Computed values

According to r2SCAN+rVV10, BeYSi2 [Cmcm] has a crystallographic density Dx of 3.99 g/cc, an E_compound − E_competing phases of 118 meV/atom, a cohesive energy (E_coh) of 4.93 eV per atom and a density of states at the Fermi energy of 0.32 per eV per atom. At the DFT (r2SCAN) level, Sc4In4N [P4/mmm] shows a crystallographic density Dx of 6.07 g/cc, an E_compound − E_competing phases of 29 meV/atom, a cohesive energy (E_coh) of 4.25 eV per atom and a density of states at the Fermi energy of 0.30 per eV per atom. According to DFT (LDA), Re5Si3 [I4/mcm] has a crystallographic density Dx of 15.92 g/cc, an E_compound − E_competing phases of 199 meV/atom and a density of states at the Fermi energy of 0.66 per eV per atom. In experiments on Re5Si3 (phase not stated), the density is 15.44 g/cm³ (X-ray). According to r2SCAN+rVV10, defect chalcopyrite CdAl2Te4 [I-4] has a crystallographic density Dx of 4.97 g/cc, an E_compound − E_competing phases of -25 meV/atom and a cohesive energy (E_coh) of 3.24 eV per atom. When it is measured, the density is 5.1 g/cm³ (defect chalcopyrite (uncertain)). At the r2SCAN+rVV10 level, Cd3Hg3K2PoTe6 [P-6] shows a crystallographic density Dx of 6.52 g/cc, an E_compound − E_competing phases of 52 meV/atom, a cohesive energy (E_coh) of 2.19 eV per atom and a density of states at the Fermi energy of 0.06 per eV per atom. According to r2SCAN+rVV10, LuBiB15C11N15H26Te3 [P1] has a crystallographic density Dx of 2.94 g/cc, an E_compound − E_competing phases of 21 meV/atom and a cohesive energy (E_coh) of 5.27 eV per atom. According to r2SCAN+rVV10, PtP2S6 [C2] has a crystallographic density Dx of 4.01 g/cc, an E_compound − E_competing phases of 7 meV/atom and a cohesive energy (E_coh) of 3.80 eV per atom. According to r2SCAN+rVV10, V2O5 (vanadia) [P4/nmm] has a crystallographic density Dx of 3.44 g/cc, an E_compound − E_competing phases of 6 meV/atom and a cohesive energy (E_coh) of 5.95 eV per atom. In the lab, V2O5 (Pmmn) shows a cohesive energy of 5.56 eV per atom. In the lab, V2O5 (orthorhombic, Pmmn) shows a density of 3.35 g/cm³ (theoretical density). According to hybrid DFT (HSE06), BiDyO4 [I41/a] has a crystallographic density Dx of 9.20 g/cc and an E_compound − E_competing phases of 22 meV/atom. At the DFT (r2SCAN) level, AlSiCN [R3m] shows a crystallographic density Dx of 3.24 g/cc, an E_compound − E_competing phases of 52 meV/atom and a cohesive energy (E_coh) of 6.08 eV per atom. At the r2SCAN+rVV10 level, Ge7As7P24 [P-1] shows a crystallographic density Dx of 3.58 g/cc, an E_compound − E_competing phases of 20 meV/atom and a cohesive energy (E_coh) of 3.55 eV per atom. At the r2SCAN+U level, Ca4CrRhV2O12 [P-1] shows a crystallographic density Dx of 4.70 g/cc and an E_compound − E_competing phases of 51 meV/atom.